Compound, Symmetry, Theory, Mean Bader basin volume (Zr) [Å³], Mean Bader basin volume (Rh) [Å³], Mean Bader basin volume (Au) [Å³]
ZrRh2Au, P4/mmm, r²SCAN, 12.1, 16.7, 18.5